DFT results

crystal  space group  system  method  result
monoclinic Zn2GeSiN4  P21, monoclinic  -  DFT (r2SCAN)  lattice thermal conductivity in its best direction at 300 K by the Boltzmann equation in r2SCAN 53.07 W/(m K)
Ba2ScSbO6  Fm-3m  -  DFT (r2SCAN)  lattice thermal conductivity in its best direction at 300 K by the Boltzmann equation in r2SCAN 8.98 W/(m K)
orthorhombic SbO5As  P212121, orthorhombic  -  DFT (r2SCAN)  lattice thermal conductivity in its best direction at 300 K by the Boltzmann equation in r2SCAN 9.26 W/(m K)
monoclinic Be2ZnTe3  Cc, monoclinic  -  r2SCAN+rVV10  lattice thermal conductivity in its best direction at 300 K by the Boltzmann equation in r2SCAN 19.53 W/(m K); rise in the lattice thermal conductivity in r2SCAN with dispersion forces at 300 K with one isotope of each element 7.9 %
half-Heusler AlLiSi  -  -  DFT (r2SCAN)  lattice thermal conductivity in its best direction at 300 K by the Boltzmann equation in r2SCAN 21.00 W/(m K)
rhombohedral InCdSbTe  R3m, rhombohedral  -  r2SCAN+rVV10  lattice thermal conductivity in its best direction at 300 K by the Boltzmann equation in r2SCAN 5.54 W/(m K)
tetragonal BeHg3Te4  I-42m, tetragonal  temperature: 300  r2SCAN+rVV10  lattice thermal conductivity in its best direction at 300 K by the Boltzmann equation in r2SCAN 0.74 W/(m K); mean lattice thermal conductivity with one isotope of each element at 300 K by the Boltzmann equation in r2SCAN 0.68 W/(m K); share of the heat-carrying phonons' scattering that is by four-phonon collisions at 300 K by the Boltzmann equation in r2SCAN 33.7 %; free path beyond which half of the heat is carried at 300 K by the Boltzmann equation in r2SCAN 42.0 nm; lattice thermal conductivity along a at 300 K by the Boltzmann equation in r2SCAN 0.74 W/(m K); lattice thermal conductivity along b at 300 K by the Boltzmann equation in r2SCAN 0.74 W/(m K)
monoclinic Mg4SrBa3F16  Cm, monoclinic  -  DFT (r2SCAN)  lattice thermal conductivity in its best direction at 300 K by the Boltzmann equation in r2SCAN 1.34 W/(m K)
Cd2Si2AsP3  C2  -  DFT (r2SCAN)  lattice thermal conductivity in its best direction at 300 K by the Boltzmann equation in r2SCAN 10.45 W/(m K)
Mg2HgCdS4  I-42m  -  r2SCAN+rVV10  lattice thermal conductivity in its best direction at 300 K by the Boltzmann equation in r2SCAN 4.33 W/(m K)
β-GaO2H  Pmn21, orthorhombic  -  r2SCAN+rVV10  lattice thermal conductivity in its best direction at 300 K by the Boltzmann equation in r2SCAN 19.03 W/(m K)
tetragonal Si2BP  I-42d, tetragonal  -  DFT (r2SCAN)  lattice thermal conductivity in its best direction at 300 K by the Boltzmann equation in r2SCAN 164.79 W/(m K)
Zn3BeS4  R3m  -  DFT (r2SCAN)  lattice thermal conductivity in its best direction at 300 K by the Boltzmann equation in r2SCAN 19.30 W/(m K)
monoclinic Ca2B2O5  P21/c, monoclinic  -  DFT (r2SCAN)  lattice thermal conductivity in its best direction at 300 K by the Boltzmann equation in r2SCAN 4.53 W/(m K)
4H-SiC  P63mc  -  DFT (r2SCAN)  lattice thermal conductivity in its best direction at 300 K by the Boltzmann equation in r2SCAN 429.34 W/(m K)
orthorhombic MgCaRaAs2  Cmc21, orthorhombic  -  r2SCAN+rVV10  lattice thermal conductivity in its best direction at 300 K by the Boltzmann equation in r2SCAN 2.27 W/(m K)